Simulation summary

Task: estimate the rev-vdW-DF2 result for a neutral tin antisite on the selenium site (next to 3 Bi and 3 Sb) in rhombohedral SnBiSbSe$_4$ (space group R3m, No. 160) (28-atom host supercell).
Answer: mean radial displacement of the defect's first coordination shell (positive outward) 0.000 Å and largest atomic shift in the host crystal 0.304 Å